We ran DFT (LDA) on a barium dopant on a strontium site in Hg3Sr (space group P63/mmc) (1 of 6 replaced) and found that its DOS near EF (about ±0.4 eV) is 0.452 states/eV per atom.